orthorhombic HfZr2Rh2NiAl3 [Amm2, #38] was studied in DFT-PBEsol, where its B_0 equals 159 GPa.
Ta_Nb in hexagonal NiNbP2 [P63/mmc, #194] (site fraction 1/8) was studied in DFT (LDA), where its density of electronic states g(E) within roughly 0.4 eV on either side of the Fermi level equals 0.388 states/eV per atom.
Within MN15, tetragonal Cu2ZnZrSe4 [I-42m, #121] is found to have a calculated band gap of 3.4 eV.
monoclinic Pt4Au [C2/m, #12] was studied in LDA (VWN), where its calculated band gap equals 0.0 eV.